Calculated properties

diamond cubic Si (space group Fd-3m), Sn on Si's site next to interstitial Cl, net spin 0 μB at charge +1 and 1 μB at charge 0 by DD-r²SCAN (remark: the pair isn't bound at some charges; from an extrapolated curve; such values missed their lab check) => reorganisation energy λ for q = 0, starting at the q = +1 equilibrium geometry 0.04 eV, Huang–Rhys factor S for relaxation in charge state 0 from the geometry of charge state +1 3.1
cubic BN (boron nitride) (space group F-43m), (1 1 1) surface plane, N atom 0.27 Å beneath the outermost atom on one side of a stepped slab, thickness 18.8 Å, in-plane cell 5.11 Å × 5.11 Å, cell angle 60° by r2SCAN (remark: may depend on the slab's thickness; the slab has begun to turn into another phase) => partial charge from Bader analysis -2.30 e, shortest nitrogen-boron distance 1.528 angstrom
bare β-Si3N4(0001), C atom (in CH3; bonded to 3 H, and to Si of the surface) of reacted Pt(MeCp)Me3 (split into C9H15Pt (on N and Si) and H (on N)), coverage 0.67 per nm² by HSE06 ΔSCF on r²SCAN+rVV10 geometries (remark: not checked against measurements; the surface is metastable, as it has a lower form; other products may be lower) => core-level C 1s binding-energy shift (relative to C bonded to 3 H and Pt in gaseous Pt(MeCp)Me3) 0.75 eV
amorphous HfO$_{2}$ with a surface fluorine density of 6.7 nm⁻², F atom (bonded to Xe, and to Hf of the surface) of intact adsorbed XeF2, surface concentration Γ = 0.84 nm⁻² by r²SCAN ΔSCF on r²SCAN+rVV10 geometries (remark: not checked against measurements; one small patch, and a learned potential made the glass; the surface is metastable, as it has a lower form; at best metastable, as a reacted form is lower) => initial-state term of ΔE$_{B}$(F 1s) relative to F attached to Xe in XeF$_{2}$ gas 1.73 eV